We ran r2SCAN+U+rVV10 on FeKBr3 [Pnma, no. 62] and found that its dE_g/dP is -42.4 meV/GPa, its calculated dE_g/d ln V is 1.06 eV, its calculated a_V (lowest direct gap) is 0.73 eV, its d ln μ/d ln V of the magnetic moment μ is 0.01 and its bulk modulus (K) is 25.0 GPa. When YbMoO4Cl [P-1] is calculated with r2SCAN meta-GGA, the dE_g/dP is 36.2 meV/GPa, the calculated dE_g/d ln V is -2.28 eV, the calculated a_V (lowest direct gap) is -2.14 eV, the d ln μ/d ln V of the magnetic moment μ is 0.03 and the bulk modulus (K) is 63.0 GPa.